Computed values

Within r2SCAN, hexagonal AlN (space group No. 186) (wurtzite-type, uniaxial tension along [0001] superimposed on a constant 8 GPa hydrostatic pressure, other stresses relaxed, stress and strain excluding the hydrostatic preload) is found to have a shortest Al–N bond length at peak stress among bonds present in the unstrained crystal of 1.88 Å and a longest Al-N distance at maximum stress among pairs that are neighbours in the undeformed lattice of 2.18 Å.